DFT results

At the transition-state theory on r²SCAN+rVV10 level, the reaction [C4H10O2Si]H* + Hf(NMe2)4 → [C4H10O2Si]Hf(NMe2)3* + HNMe2 (Hf(NMe2)4 = tetrakis(dimethylamido)hafnium) at a full inhibitor layer of butyltrihydroxysilane (bound by Si(nBu)(OH)3 + H* → SiC4H11O2* + H2O; 2.8 per nm²) on amorphous SiO2 film surface with an areal OH density of 4.1/nm² (surface cell area 1.45 nm², p = 10 Pa) (remark: not checked against measurements; an upper limit; one patch of a glass that a learned potential made; the slab has a lower form; with estimated vibrations) shows a log10 of the net rate per site in s⁻¹, ignoring competing reactions (150 °C) of 4.1, a log10 of the net rate per site in s⁻¹, ignoring competing reactions (250 °C) of 4.1 and a log10 of the net rate per site in s⁻¹, ignoring competing reactions (350 °C) of 4.0.